Calculated properties

amorphous HfO2 with 6.7 OH/nm², reaction [C3H4F3S]* + HfCl4 → Cl* + [C3H4F3S]HfCl3 at a full inhibitor layer of CF3C2H4SH (bound by CF3C2H4SH + OH* → C3H4SF3* + H2O; 3.3 per nm²), less one molecule per cell,, slab cell with a surface area of 1.19 nm² by ωB97M-V//r²SCAN+rVV10 (remark: not checked against measurements; in the adsorbed product the ligand only bridges to the surface; one patch of a glass that a learned potential made) → reaction energy from the separated reactants to the adsorbed products -0.75 eV
F/TiN(111) (1 ML, adsorbed at the next-layer N sites), reaction F* + MoOCl4 → Cl* + MoOFCl3, slab cell with a surface area of 0.93 nm² by r²SCAN+rVV10 (remark: not checked against measurements; a structure isn't fully relaxed; the product isn't quite the equation's) → net reaction energy with reactants and products at infinite separation and the surface annealed -0.28 eV